A C atom (bonded to 3 Si at 1.79 to 1.80 Å; 2.1 Å from the defect's centre; 3.6 Å into the 4H-SiC from the interface) at a Si vacancy (charge -2; spin moment 2 μB; 5.3 Å into the 4H-SiC from the interface) in a stack of SiO2/4H-SiC(11-20) interface was studied in r²SCAN ΔSCF on HSE06 geometries (remark: atoms' shifts narrowly missed their lab check; one small model of the interface; the mean of any spin-split line), where its core-level C 1s binding-energy shift (relative to the mean line inside the 4H-SiC without the defect) equals -2.50 eV.
A C atom (in C5H5Ni; bonded to H and 2 C; one of 3 alike) of the adsorbed product of the step N-H* + NiCp2 → N-Ni(C5H5)* + CpH on β-Si3N4(0001) with 6.0 NH2 and 6.0 NH per nm² (coverage 0.67 per nm²) was studied in HSE06 ΔSCF on r²SCAN+rVV10 geometries (remark: not checked against measurements; the product may have lower forms), where its core-level C 1s binding-energy shift (relative to C bonded to 4 H in gaseous CH4) equals -3.64 eV.
A C atom (bonded to 3 H and N) of intact adsorbed MeNH2 on amorphous HfO2 with 6.7 OH groups/nm² (adsorbed at a surface density of 0.84 × 10¹⁴ per cm²) was studied in HSE06 ΔSCF on r²SCAN+rVV10 geometries (remark: not checked against measurements; one small patch, and a learned potential made the glass), where its core-level C 1s binding-energy shift (relative to C bonded to 3 H and N in gaseous MeNH2) equals -0.74 eV.
A C atom (bonded to 2 O and C, and to Ge of the surface) of intact adsorbed CF3COOH on clean Ge(100)-p(2×2) with buckled dimers (adsorbed at a surface density of 0.78 × 10¹⁴ per cm²) was studied in PBEsol ΔSCF on r²SCAN+rVV10 geometries (remark: not checked against measurements), where its core-level C 1s binding-energy shift (relative to C bonded to 2 O and C in gaseous CF3COOH) equals -4.69 eV.
A C atom (in C8H22N2Si; bonded to 3 H and C; C-C 1.53 Å) of reacted SiH2(NHtBu)2 (turned into C8H23N2Si (with H from the slab, on Ru)) on H/Ru(0001) (1 ML, fcc hollow) (adsorbed at a surface density of 0.63 × 10¹⁴ per cm²) was studied in PBEsol ΔSCF on r²SCAN+rVV10 geometries (remark: not checked against measurements; other products may be lower; the hole is probably overscreened in this small cell), where its core-level C 1s binding-energy shift (relative to C bonded to 3 H and C in gaseous SiH2(NHtBu)2, after adding the adsorbate-free surface's work function) equals -0.47 eV.
A C atom (in C2H5Al; bonded to 2 H, C and Al) of reacted AlEt3 (split into C2H5Al (on Pd) and 2 × C2H5 (on Pd)) on pristine palladium (111) substrate (adsorbed at a surface density of 0.95 × 10¹⁴ per cm²) was studied in RPBE ΔSCF on r²SCAN+rVV10 geometries (remark: not checked against measurements; other products may be lower), where its core-level C 1s binding-energy shift (relative to C bonded to 2 H, C and Al in gaseous AlEt3, after adding the adsorbate-free surface's work function) equals -0.73 eV.
A C atom (in CH3Cl2Si; bonded to 3 H and Si) of reacted SiMeCl3 (split into CH3Cl2Si (on O and Zr) and Cl (on Zr)) on bare monoclinic ZrO2(-111) (coverage 0.75 per nm²) was studied in PBEsol ΔSCF on r²SCAN+rVV10 geometries (remark: not checked against measurements; other products may be lower), where its core-level C 1s binding-energy shift (relative to C bonded to 3 H and Si in gaseous SiMeCl3) equals -0.94 eV.
A C atom (in C9H24HfN3; bonded to 3 H and N; one of 3 alike) of the adsorbed product of the step Hf(NEtMe)4 → Hf(NEtMe)3* + NEtMe* on Al2O3(0001) (α phase, clean surface) (adsorbed at a surface density of 0.73 × 10¹⁴ per cm²) was studied in PBEsol ΔSCF on r²SCAN+rVV10 geometries (remark: not checked against measurements; the product may have lower forms), where its core-level C 1s binding-energy shift (relative to C bonded to 3 H and N in gaseous Hf(NEtMe)4, a mean over 4 such atoms) equals -0.38 eV.